{"formula": "MnIr2", "sg": "Cmmm", "case": "+3.6% uniaxial strain along [010], other dimensions held", "xc": "PBEsol+DMFT", "maximum dynamically screened moment of a d shell in the paramagnetic state [μB]": 2.928, "largest instantaneous d-shell moment m_inst [μB]": 3.298}